Simulation summary

SrAu2O4 (I41/a) (at 600 K) was studied in r2SCAN meta-GGA, where its frequency at 50% cumulative lattice thermal conductivity equals 55 cm^-1 and its frequency at 90% cumulative lattice thermal conductivity equals 122 cm^-1.
AmOBr (P4/nmm) (calculated at 300 K) was studied in r2SCAN+rVV10, where its heat-carrier mean free path (median) equals 19 nm, its κ-weighted median phonon speed equals 2.0 km s⁻¹ and its median lifetime of heat-carrying phonons equals 12 ps.